| Compound | Space group | Case | Theory | Remark | Result |
|---|---|---|---|---|---|
| ReBaO3 | R-3m, No. 166 | iron-for-rhenium substitution (FeRe), ε_biaxial = +1.5%, strain plane (111) in the ordered-cell basis, Fe doping level 25% | PBE+U | doubtful | DOS near EF (about ±0.4 eV) 0.365 states/eV per atom |
| ordered Sn0.5Ge0.5 | Fmmm, No. 69 | - | DFT-PBE | - | E_form 0.15 eV atom⁻¹ |
| SiGe5C6 | P31m, No. 157 | (10-10) facet, 4.8 Å thick film | DFT-PBEsol | - | average nearest-neighbour interatomic distance 1.694 Å; extent of the slab's atomic coordinates along the surface normal 3.578 Å; minimum nearest-neighbour distance 1.340 Å |
| MoW2S4Se2 | Cm, No. 8 | isolated sheet, layer number N = 1 | HSE06@PBE | - | theoretical energy band gap 2.17 eV |
| K2As2SnS6 | P-3 | neutral K vacancy, 33-atom cell | DFT (LDA) | doubtful | total spin magnetic moment of the cell 0.002 Bohr magnetons; maximum spin magnetic moment on a single atom 0.000 Bohr magnetons |
| sillimanite (Al2SiO5) | - | neutral silicon vacancy (VSi), 32 atoms per supercell, pure elements as reference | PET-OMat-S (machine-learned potential) | - | E_form 14.60 eV |
| PtLiF6 | R-3, No. 148 | neutral platinum antisite on the lithium site (PtLi), 32 atoms per supercell | LAK | - | DOS near EF (about ±0.4 eV) 0.492 states/eV per atom |
| SnTiSe4 | Pmn2_1, No. 31 | isolated sheet, layer number N = 1 | DFT-r2SCAN | doubtful: it includes the strain energy of another functional's geometry | E_form -0.77 eV atom⁻¹ |